Simulation summary

crystal & space group & case & theory & remark & result \\
\hline
Ni1 P1 Sn1(001) & Pbca & slab: large & r²SCAN & - & carbon adsorption energy calculated with the r²SCAN functional 3.54 eV; oxygen adsorption energy calculated with the r²SCAN functional 0.33 eV; r2SCAN adsorption energy of C relative to that of O 3.203 eV \\
Al9 Co8 Ti13(10-11) & R3m & - & r²SCAN & - & carbon adsorption energy calculated with the r²SCAN functional 0.628 eV; CH3 adsorption energy (r2SCAN) -0.33 eV; E_ads(C) − E_ads(CH3) (r²SCAN) 0.96 eV \\
Co1 Ni1 U1(101) & Imma & - & r²SCAN & - & carbon adsorption energy calculated with the r²SCAN functional 1.655 eV \\
L12 Pt3Sn(111) & Pm-3m & - & r²SCAN & - & carbon adsorption energy calculated with the r²SCAN functional 2.512 eV; CH3 adsorption energy (r2SCAN) 0.40 eV; E_ads(C) − E_ads(CH3) (r²SCAN) 2.12 eV \\
Ge1 Li1 Rh2(110) & Fm-3m & - & r²SCAN & - & carbon adsorption energy calculated with the r²SCAN functional 1.65 eV; CH3 adsorption energy (r2SCAN) 0.53 eV; E_ads(C) − E_ads(CH3) (r²SCAN) 1.12 eV \\
Al1 Co1 Fe2(110) & F-43m & slab: large & r²SCAN & - & carbon adsorption energy calculated with the r²SCAN functional 1.53 eV; oxygen adsorption energy calculated with the r²SCAN functional -1.27 eV; r2SCAN adsorption energy of C relative to that of O 2.791 eV \\
Co2 Fe1(110) & P4/mmm & - & r²SCAN & - & carbon adsorption energy calculated with the r²SCAN functional 1.906 eV; CH3 adsorption energy (r2SCAN) 0.25 eV; E_ads(C) − E_ads(CH3) (r²SCAN) 1.66 eV \\
Ti2Sn3 & Cmce & (111) surface & r²SCAN & - & carbon adsorption energy calculated with the r²SCAN functional 1.52 eV \\
L12 CoNi3(111) & - & - & r²SCAN & - & carbon adsorption energy calculated with the r²SCAN functional 2.461 eV; CH3 adsorption energy (r2SCAN) 0.38 eV; E_ads(C) − E_ads(CH3) (r²SCAN) 2.08 eV \\
LaNi2Si & Cmcm & slab: large & r²SCAN & +2.03 eV on another face & carbon adsorption energy calculated with the r²SCAN functional 1.66 eV \\
Fe2 Mn5(31-1) & C2/m & slab: large & r²SCAN & - & carbon adsorption energy calculated with the r²SCAN functional 1.25 eV; oxygen adsorption energy calculated with the r²SCAN functional -1.66 eV; r2SCAN adsorption energy of C relative to that of O 2.90 eV \\
TiPd4Zn3 & I4/mmm & (114) surface, slab: large & r²SCAN & - & carbon adsorption energy calculated with the r²SCAN functional 3.30 eV; CH3 adsorption energy (r2SCAN) 0.33 eV; E_ads(C) − E_ads(CH3) (r²SCAN) 2.97 eV \\
Co1 Ga1 Mn2(112) & Imm2 & slab: large & r²SCAN & - & carbon adsorption energy calculated with the r²SCAN functional 2.34 eV; oxygen adsorption energy calculated with the r²SCAN functional -1.06 eV; r2SCAN adsorption energy of C relative to that of O 3.393 eV \\
ThCr2Si2-type LaPd2As2(103) & - & - & r²SCAN & - & carbon adsorption energy calculated with the r²SCAN functional 3.383 eV; CH3 adsorption energy (r2SCAN) 0.82 eV; E_ads(C) − E_ads(CH3) (r²SCAN) 2.56 eV \\
As1 Nd1 Pd1(10-12) & P63/mmc & - & r²SCAN & - & carbon adsorption energy calculated with the r²SCAN functional 3.263 eV; CH3 adsorption energy (r2SCAN) -0.03 eV; E_ads(C) − E_ads(CH3) (r²SCAN) 3.30 eV \\